Calculations on the (201) surface of HfNb2Sn [P42/mmc] with PBEsol yield a surface energy per unit area of 1.95 J/m².
With r2SCAN+rVV10, we obtain for the (20-1) surface of BiS2 [C2/m] a surface energy per unit area of 0.31 J/m².
Calculations on the (211) surface of NaSr3Ta4O12 [Im-3] with r2SCAN yield a surface energy per unit area of 1.35 J/m².
Calculations on the (0001) Ca₃Cu₂Zn₂Sb₄ surface [P-3m1] with r2SCAN yield a surface energy per unit area of 0.34 J/m².
With r2SCAN, we obtain for the (111) BaCdTe₂ surface [P2₁/c] (remark: perhaps lowered by a distortion) a surface energy per unit area of 0.32 J/m².
Calculations on the (0001) PbSnIr₂O₆ surface [P6₃/m] with r2SCAN yield a surface energy per unit area of 0.42 J/m².
With r2SCAN, we obtain for the (301) surface of GdFeNi4 [Pmma] a surface energy per unit area of 2.03 J/m².
Calculations on the (101) surface of La8NiRh5 [I-4] (no spin) with r2SCAN yield a surface energy per unit area of 0.89 J/m².
With r2SCAN+rVV10, we obtain for the (10-10) 2H-AlP surface a surface energy per unit area of 1.04 J/m².
With r2SCAN, we obtain for the (100) BaNi₂P₈ surface [Fm-3m] (NM calculation) (remark: perhaps lowered by a distortion) a surface energy per unit area of 0.28 J/m².
Calculations on the (01-12) Gd₂Ir₃Zn surface [R-3m] with r2SCAN yield a surface energy per unit area of 1.64 J/m².
Calculations on the (120) surface of Sb2TeSe2 [Pnma] with r2SCAN+rVV10 yield a surface energy per unit area of 0.28 J/m².
With PBEsol, we obtain for the (21-31) Ti₃Se₄ surface [P6₃/m] a surface energy per unit area of 0.82 J/m².
Calculations on the (114) PdCdAs surface [I4/mmm] with r2SCAN yield a surface energy per unit area of 0.74 J/m².
Calculations on the (102) ordered Zr₀.₅Ti₀.₅S₃ surface [Pm] with r2SCAN+rVV10 yield a surface energy per unit area of 0.34 J/m².
Calculations on the (101) Ag₂AuGe₂Si₃P₆ surface [Cm] with r2SCAN yield a surface energy per unit area of 0.69 J/m².
Calculations on the (111) Ru₂InGa₄Al surface [Pnnm] with r2SCAN (remark: may be polar) yield a surface energy per unit area of 1.29 J/m².
Calculations on the (010) surface of ZnAl3As3Se [Pmn21] with r2SCAN yield a surface energy per unit area of 0.45 J/m².
With r2SCAN, we obtain for the (11-20) SrHg₄Cd surface [P-6] a surface energy per unit area of 0.44 J/m².
With PBEsol, we obtain for the (001) Mo₂TcGe surface [P4₂/mmc] a surface energy per unit area of 2.36 J/m².
With r2SCAN, we obtain for the (100) surface of Ba8Pb2Sn3Sb3O24 [Pm-3m] a surface energy per unit area of 1.00 J/m².
Calculations on the (001) surface of V4CrC4 [I4/m] with r2SCAN yield a surface energy per unit area of 1.90 J/m².
Calculations on the (01-18) surface of Sc4TiTaMo4C10 [R-3m] with r2SCAN yield a surface energy per unit area of 2.64 J/m².
Calculations on the (210) Ca₂AlGeO₆ surface [Fm-3m] with r2SCAN+rVV10 yield a surface energy per unit area of 1.23 J/m².
With r2SCAN, we obtain for the (331) surface of Sc2FeCu [Fm-3m] a surface energy per unit area of 1.55 J/m².
With r2SCAN, we obtain for the (211) CdAsP surface [I2₁2₁2₁] a surface energy per unit area of 0.56 J/m².
Calculations on the (10-10) Sc₂WC₂N surface [P6₃/mmc] with r2SCAN yield a surface energy per unit area of 1.87 J/m².
With r2SCAN+rVV10, we obtain for the (150) Zn₃Sn₂P₄Te surface [F222] a surface energy per unit area of 0.85 J/m².
Calculations on the (211) face of (NO)(BF₄) [Pnma] with r2SCAN+rVV10 yield a surface energy per unit area of 0.24 J/m².
With r2SCAN+rVV10, we obtain for the (120) surface of ZrSn2Se4 [Pbam] a surface energy per unit area of 0.23 J/m².
Calculations on the (001) Co₆NiCuB₄ surface [Pm] with r2SCAN yield a surface energy per unit area of 2.73 J/m².
With r2SCAN+rVV10, we obtain for the (120) ordered Mg₀.₂Zn₀.₈S surface [I-4] a surface energy per unit area of 0.70 J/m².